We ran r2SCAN+rVV10 on rescaled rev-vdW-DF2 geometries on diffusion of O toward the bulk at the stepped Rh(211) surface (7 O adatoms per cell (9.9 per nm²), the least tightly bound one going from its lowest-energy absorbed state up to 2.15 Å deep to the lowest-energy one 2.15–4.3 Å deep, the rest staying on the surface) (remark: not checked against measurements; the slab may have a lower magnetic state; metastable, as a structure with another adatom moved lies lower; a whole plane shifted sideways, so it may depend on the slab's size; a lower route may have been missed; not the effective barrier, as the route passes a lower minimum that would trap the atom) and found that its transition-state energy relative to the initial state, excluding zero-point energy is 2.09 eV.
When diffusion of B toward the bulk at the Al/Co-terminated CoAl(110) surface (1.5 B nm⁻², initial state: lowest-energy site ≤ 2.15 Å deep, final state: lowest-energy site 2.15–4.3 Å deep) is calculated with rev-vdW-DF2 (remark: not checked against measurements; run without spin, though it may be magnetic; a host atom moved far off its site; not the effective barrier, as the route passes a lower minimum that would trap the atom), the transition-state energy relative to the initial state, excluding zero-point energy is 2.53 eV.